Computed values

PBEsol ΔSCF on r2SCAN+rVV10 geometries predicts that a Si atom (in C3H7Cl2Si; bonded to C and 2 Cl, and to O of the surface) of the adsorbed product of the step O-H* + Si(nPr)Cl3 → O-Si(nPr)Cl2* + HCl on hydroxylated α-Al₂O₃(0001) surface with 15.3 bridging OH groups per nm² (at a coverage of 0.73/nm²) (remark: its lab check passed, but had no case like this; the product may have lower forms) has a Si 2p3/2 binding energy (referenced to the vacuum level of the adsorbate-free surface, calibrated to one measured line) of 106.43 eV.
LAK predicts that Pt₂In₃ in P-3m1 (after r2SCAN structural relaxation) has a Sharvin conductance per unit area through the (0001) plane of 0.292 ×10¹⁵ S/m², a Sharvin conductance per unit area through the (10-10) plane of 0.433 ×10¹⁵ S/m², a Sharvin conductance per unit area through the (11-20) plane of 0.426 ×10¹⁵ S/m² and a Sharvin conductance per unit area through the (10-11) plane of 0.397 ×10¹⁵ S/m².
HSE06 at r2SCAN's lattice gives C on O's site in bixbyite In2O3 in Ia-3 (charge +2, C1 symmetry) an average distance between the defect C atom and 2 neighboring O atoms of 1.277 Å.
LAK + Landauer transport gives the N-terminated rock-salt TiN(111) / hcp Ru(0001) junction (stacking from bottom to top, 7:9 coincidence cell, strain ≤ 1.2%, close-packed rows rotated by 19° from one crystal to the next) (remark: the same calculation in r2SCAN missed its lab check on sharp joins of pure metals; an idealized interface) a resistance–area product (RA) of 1.27 fΩ m², an average reflection probability for electrons incident from the lower TiN of 61.3 %, an average probability that an electron coming from the upper Ru is reflected of 70.2 % and a Landauer G/A of 0.5165 ×10¹⁵ S/m².
detailed balance with unit sticking on optB88-vdW//rev-vdW-DF2 predicts that CH₂CCH₂ adsorbed on the Co (0001) facet (remark: the same calculation in rev-vdW-DF2 missed its lab check on binding energies; the program warned about an electronic state) has a log₁₀ of the desorption rate coefficient in s⁻¹ at 200 °C of -0.2, a log₁₀ of the desorption rate coefficient in s⁻¹ at 300 °C of 2.8 and a log₁₀ of the desorption rate coefficient in s⁻¹ at 400 °C of 4.9.
transition-state theory on HSE06-D3(BJ)//r2SCAN+rVV10 gives bis(tert-butylimido)bis(dimethylamido)molybdenum adsorbed on a full inhibitor layer of (dimethylamino)trimethylsilane (bound by SiMe3(NMe2) + H* → SiC3H9* + C2H7N; 2.8 per nm²) on amorphous SiO₂ surface bearing 4.1 OH groups per nm² (A = 1.45 nm² per cell) (remark: not checked against measurements; one patch of a glass that a learned potential made; the slab has a lower form; with estimated vibrations) a log10 of the molecular desorption rate constant in s⁻¹ at 150 °C of 12.3.
rev-vdW-DF2 gives formation of cyclo[CH₂CH₂CH₂CHCH]* and H* from cyclo[CH₂CH₂CH₂CH₂CH]* on the NiAl(110) facet with Al/Ni termination a transition-state C–H bond length for the bond being broken of 1.57 Å, a TS imaginary mode frequency with a frozen slab (absolute value) of 670 cm-1, a net Bader charge of the adsorbate at the transition state of -0.49 e and a ZPVE correction to the forward barrier height of -0.12 eV.
transition-state theory on RPBE//r2SCAN+rVV10 gives the reaction AsH3(g) → AsH2* + H* (dissociative adsorption; AsH2 goes to the Ga atom and H to the As atom) at a threefold atom at the trench's edge and the dimer atom that it bears (bare Ga and bare As) on clean GaAs(001)-β2(2×4) (A = 2.55 nm² per surface cell) (remark: r2SCAN+rVV10 missed its lab check on barriers) a log10 of the rate in s⁻¹ per unoccupied site for gas-phase reactant at 1 Torr crossing the barrier at 400 °C of -4.6, a log10 of the rate in s⁻¹ per unoccupied site for gas-phase reactant at 1 Torr crossing the barrier at 550 °C of -3.2 and a log10 of the rate in s⁻¹ per unoccupied site for gas-phase reactant at 1 Torr crossing the barrier at 700 °C of -2.3.
ωB97M-V/SMD//B3LYP-D4 gives the aqueous cleavage of the Ge-Si bond of Ge(OSiH3)3-SiH3 (a cluster model of SiGe under its native oxide) by HF (3 additional explicit water molecules, 1 M etchant, direct pathway without adduct formation) (remark: this method missed its lab check; ωB97M-V's barriers for Ge and SiGe are far above those from measured etch rates) an effective activation Gibbs energy at 25 °C (maximum rise above the lowest preceding minimum, reactants included) of 196.2 kJ mol⁻¹, a log10 of the Eyring rate constant per bond (s⁻¹) at 25 °C and 1 M etchant of -21.6 and a log_10 of the per-bond second-order Eyring rate constant (M⁻¹ s⁻¹) at 25 °C in the dilute limit of -21.6.
transition-state theory on r2SCAN+rVV10 gives bis(cyclopentadienyl)dihydridomolybdenum adsorbed on TiN(111) with θ(O) = 1 at the next N sites and θ(H) = 1/3 on top of the O (A = 0.93 nm², P = 10 Pa) (remark: not checked against measurements) a log10(equilibrium coverage) of the molecularly adsorbed species at 250 °C, as a fraction of sites and with reactions neglected of -3.9.
binary-encounter-Bethe (BEB) theory on Hartree-Fock orbitals with an ωB97M-V threshold predicts that gaseous EtCpH (name: 1-ethylcyclopentadiene) (remark: not checked against measurements) has a total electron ionization cross section at 10 eV of 0.475 Å², a total electron ionization cross section at 12 eV of 1.03 Å², a total electron ionization cross section at 15 eV of 2.40 Å², a total electron ionization cross section at 20 eV of 5.79 Å², a total electron ionization cross section at 30 eV of 11.0 Å² and a total electron ionization cross section at 50 eV of 15.5 Å².
PBE0-D3(BJ)/SMD//B3LYP-D4 gives the aqueous-phase hydrolysis of the Si-O linkage by H₃O⁺ in the Si(OH)₂F-OSiH₃ cluster representing SiO₂ (3 additional explicit H₂O, etchant at 1 mol L⁻¹, associative reaction path) (remark: this method missed its lab check; probably too high, as the hydronium must stay beside the bond) an effective activation Gibbs energy at 25 °C (maximum rise above the lowest preceding minimum, reactants included) of 81.9 kJ mol⁻¹ and a log10 of the Eyring rate constant per bond (s⁻¹) at 25 °C and 1 M etchant of -1.6.